First-principles data

We ran r2SCAN on Chevrel-phase SmMo6S8 (11-20) (terminated by a half layer of S over a half layer of S and Mo) and found that its WF is 5.21 eV.
We ran r²SCAN+U on Mg5CoO6 (1 1 1) (C2/m, monoclinic) (terminated by Mg2O2 over MgCoO2, from the bulk band edges) and found that its E_vac − E_VBM is 4.74 eV.
We ran r²SCAN+rVV10 with HSE06 band edges on Mg2HgZnSe4 (I-42m, tetragonal) and found that its Fermi-level limit for hole doping measured upward from the top of the valence band is 0.16 eV and its n-type doping limit below the CBM is -0.08 eV.
When a Si vacancy next to a F interstitial in 4H-SiC is calculated with HSE06 (remark: v_Si–F_i can rearrange into a lower defect; v_Si can rearrange into a lower defect), the complex binding energy (V_Si⁻ + F_i⁺ ⇌ (V_Si–F_i)⁰, positive means attraction) is 4.66 eV, the complex binding energy (V_Si⁰ + F_i⁻ ⇌ (V_Si–F_i)⁻, positive means attraction) is 3.36 eV, the complex binding energy (V_Si⁻ + F_i⁻ ⇌ (V_Si–F_i)²⁻, positive means attraction) is 2.20 eV and the complex binding energy (V_Si²⁻ + F_i⁻ ⇌ (V_Si–F_i)³⁻, positive means attraction) is 1.72 eV.
When a substitutional La impurity at the Ca site in Sr2CaWO6 (P2_1/c, monoclinic) is calculated with r²SCAN with HSE06 band edges (remark: further charges may be stable), the unpaired electron count at charge +1 is 0.00 and the unpaired electron count at charge 0 is 1.
We ran r²SCAN+rVV10 with HSE06 band edges on Al on Sn's site in Cu2CdSnTe4 (I-42m) (in the growth that favours it most) and found that its formation energy E_f of the defect with charge 0 for a Fermi level at the top of the valence band is 0.39 eV and its formation energy E_f of the defect with charge -1 for a Fermi level at the top of the valence band is 0.43 eV.
We ran HSE06 on Cs2CrO4 (1 0 0) (Pnma, orthorhombic) (terminated by Cs over O, from the bulk band edges) and found that its E_vac − E_VBM is 6.48 eV.
We ran HSE06 on antisite Hg on the Te sublattice in ordered Mg0.25Hg0.75Te (P-43m, cubic) and found that its E(2+/+) - E_VBM is 0.75 eV, its E_CBM - E(2+/+) is 0.01 eV, its E(+/0) - E_VBM is 0.77 eV and its E_CBM - E(+/0) is 0.00 eV.
We ran r2SCAN on Sb at infinite dilution in FeAl6 (Cmcm, orthorhombic) (remark: it replaces Al) and found that its enthalpy of solution at saturation is 2.23 eV and its misfit volume ΔV is 8.4 Å³ per solute atom.
We ran r2SCAN on Zn2Fe2OTe3 (0 0 1) (P-4m2, tetragonal) (terminated by a half layer of Te over Zn, from the bulk band edges) and found that its EA is 4.34 eV.
When BaGd2PdO5 (1 0 0) (P4/mbm, tetragonal) (terminated by Gd over 2 O, from the bulk band edges) is calculated with r2SCAN, the E_vac − E_VBM is 3.98 eV.
We ran HSE06 on Ca on Al's site next to interstitial H in wurtzite AlN (P63mc) (remark: shallow levels aren't counted) and found that its highest stable charge state is 1 e and its q_min (most negative stable charge) is -2 e.
When Pd5SnP (1 1 2) (P4/mmm, tetragonal) (terminated by 2 Pd over PdSnP) is calculated with r2SCAN, the scalar surface stress ½ Tr f (positive if tensile) is 2.5 N/m.
We ran r²SCAN+rVV10 on TlPrTe2 (10-14) (R-3m, rhombohedral) (terminated by Te over TlPr, from the bulk band edges) (remark: 4f levels left out) and found that its EA is 3.43 eV.
When Sr4SnO6 (10-11) (R-3c, rhombohedral) (terminated by O over 2 Sr, from the bulk band edges) is calculated with HSE06, the EA is -0.01 eV.
We ran r²SCAN with HSE06 band edges on the O self-interstitial in AgMoO2(PO4) (P2_1/c, monoclinic) (under the most favorable growth conditions for the defect) and found that its E_form (E_F at midgap) is 2.05 eV.